Computed values

* Zr2Te3SeCl4 (Cm): HSE lattice constant a 6.630 Å, lattice constant b 12.66 Å, density 4.058 g/cm³, mean distance to the nearest neighbour 2.566 Å, β of the conventional cell 109.3 °, shortest distance from Se to its first shell of neighbours 2.502 Å